DFT results

Ba3PbBr8 (I4/mmm); r²SCAN; density: 4.70 g/cm³; energy above competing phases: 16 meV/atom; cohesive energy: 3.79 eV/atom
rock-salt MnO (Fm-3m); r²SCAN; density: 5.48 g/cm³; energy above competing phases: 30 meV/atom; cohesive energy: 4.91 eV/atom [expt.: density = 5.365 g/cm³ (rock salt, 298 K, X-ray), cohesive energy = 218.6 kcal/mol, or 4.74 eV per atom (NaCl type)]
Br$_4$PbSn (P2$_1$); rev-vdW-DF2; density: 5.45 g/cm³
Na9Ba4O (R3); r²SCAN; density: 2.07 g/cm³; energy above competing phases: 28 meV/atom; cohesive energy: 1.87 eV/atom; states at Fermi level: 0.65 per eV per atom
HfI$_6$K$_2$ (C2/m); r²SCAN+rVV10; density: 4.62 g/cm³; energy above competing phases: 16 meV/atom; cohesive energy: 3.26 eV/atom
AuBaNa (P$\bar{6}$2m); PBE; density: 6.06 g/cm³; energy above competing phases: -7 meV/atom; cohesive energy: 2.51 eV/atom; states at Fermi level: 0.49 per eV per atom
Br$_3$CaTl (Pnma); r²SCAN+rVV10; density: 5.12 g/cm³; energy above competing phases: 5 meV/atom; cohesive energy: 3.58 eV/atom
K5Au4Se8Br (P4/m); r²SCAN; density: 5.45 g/cm³; cohesive energy: 3.00 eV/atom
SSeW (P$\bar{3}$m1); r²SCAN+rVV10; density: 8.42 g/cm³; energy above competing phases: 11 meV/atom
pyroxene Ge$_2$MnNaO$_6$; r²SCAN+U+rVV10; density: 4.64 g/cm³; energy above competing phases: -4 meV/atom
AuSiY (P6$_3$/mmc); r²SCAN; density: 8.40 g/cm³; energy above competing phases: -29 meV/atom; cohesive energy: 4.99 eV/atom; states at Fermi level: 0.44 per eV per atom
Ba$_2$LuO$_6$W (Fm$\bar{3}$m); PBE; density: 8.22 g/cm³; energy above competing phases: 18 meV/atom; cohesive energy: 6.36 eV/atom; states at Fermi level: 0.30 per eV per atom